DFT results

[DFT-LDA] Sr₂ZnTe₂F₂ (space group P4̄m2, tetragonal), (100) plane strained biaxially by +3.6%, remaining dimensions unchanged: theoretical direct band gap = 1.086 eV
[DD-RSH-CAM] KZrSbO₅ (space group C2/c, monoclinic): theoretical direct band gap = 5.497 eV